{"compound": "K2LiSrBr5", "space_group": "#36", "method": "r2SCAN+rVV10", "formation enthalpy [eV per atom]": -2.06}
{"compound": "AgNi2IrO6", "space_group": "#146", "method": "r2SCAN+U", "formation enthalpy [eV per atom]": -0.82}
{"compound": "K3MoS3", "space_group": "#12", "method": "r2SCAN+rVV10", "formation enthalpy [eV per atom]": -1.18}
{"compound": "CsCdPbAs2", "space_group": "#12", "method": "r2SCAN+rVV10", "formation enthalpy [eV per atom]": -0.36}
{"compound": "C12H14N2O2S", "space_group": "#4", "method": "r2SCAN+rVV10", "formation enthalpy [eV per atom]": -0.17}
{"compound": "ordered Au3In0.75Ga0.25", "space_group": "#123", "method": "r²SCAN", "formation enthalpy [eV per atom]": -0.09}
{"compound": "Ac2ScInO6", "space_group": "#14", "method": "r²SCAN", "formation enthalpy [eV per atom]": -3.31}
{"compound": "Sn3(P2O7)2", "space_group": "P21/c", "method": "r²SCAN", "formation enthalpy [eV per atom]": -2.11}
{"compound": "K2PtS15", "space_group": "Cc", "method": "r2SCAN+rVV10", "formation enthalpy [eV per atom]": -0.34}
{"compound": "ZnN4H8Cl2", "space_group": "#12", "method": "r2SCAN+rVV10", "formation enthalpy [eV per atom]": -0.49}
{"compound": "Sr2Ca3Pd4", "space_group": "#14", "method": "r²SCAN", "formation enthalpy [eV per atom]": -0.63}
{"compound": "Fr2EuInI6", "space_group": "#225", "method": "r2SCAN+rVV10", "formation enthalpy [eV per atom]": -1.40}
{"compound": "Sr3In2(SeO3)6", "space_group": "#167", "method": "r²SCAN", "formation enthalpy [eV per atom]": -1.67}
{"compound": "Ba6PS4", "space_group": "#63", "method": "r2SCAN+rVV10", "formation enthalpy [eV per atom]": -2.03}
{"compound": "CuScSnS3", "space_group": "#63", "method": "r²SCAN", "formation enthalpy [eV per atom]": -1.10}
{"compound": "Ca2CuPdN2", "space_group": "#47", "method": "r²SCAN", "formation enthalpy [eV per atom]": -0.64}
{"compound": "Pd3PtSe4", "space_group": "#84", "method": "r²SCAN", "formation enthalpy [eV per atom]": -0.39}
{"compound": "LaY2S3", "space_group": "#71", "method": "r²SCAN", "formation enthalpy [eV per atom]": -2.30}
{"compound": "Hf3AlO", "space_group": "#63", "method": "r²SCAN", "formation enthalpy [eV per atom]": -1.31}
{"compound": "TlHSO4", "space_group": "#11", "method": "r²SCAN", "formation enthalpy [eV per atom]": -1.31}
{"compound": "Ca3Ni3Zn", "space_group": "#63", "method": "r²SCAN", "formation enthalpy [eV per atom]": -0.17}
{"compound": "Zr6Zn23Si", "space_group": "#225", "method": "r²SCAN", "formation enthalpy [eV per atom]": -0.34}
{"compound": "CsPu2Br6", "space_group": "#162", "method": "r2SCAN+U", "formation enthalpy [eV per atom]": -2.02}
{"compound": "BaRhPF", "space_group": "#129", "method": "r²SCAN", "formation enthalpy [eV per atom]": -2.25}
{"compound": "CeAcPa2O8", "space_group": "#119", "method": "r²SCAN", "formation enthalpy [eV per atom]": -3.91}
{"compound": "Li3CaReN3", "space_group": "R-3", "method": "r²SCAN", "formation enthalpy [eV per atom]": -0.80}
{"compound": "Sn3SeS2", "space_group": "#15", "method": "r2SCAN+rVV10", "formation enthalpy [eV per atom]": -0.43}
{"compound": "TiCuSiP", "space_group": "P4/nmm", "method": "r²SCAN", "formation enthalpy [eV per atom]": -0.61}
{"compound": "Na4MnO4", "space_group": "P-1", "method": "r2SCAN+U", "formation enthalpy [eV per atom]": -1.73}
{"compound": "C9H25IN3NaO", "space_group": "#12", "method": "r2SCAN+rVV10", "formation enthalpy [eV per atom]": -0.27}
{"compound": "La4PtZn3", "space_group": "P4/mmm", "method": "r²SCAN", "formation enthalpy [eV per atom]": -0.54}
{"compound": "NaOsH2Cl8", "space_group": "C2/m", "method": "r2SCAN+rVV10", "formation enthalpy [eV per atom]": -0.91}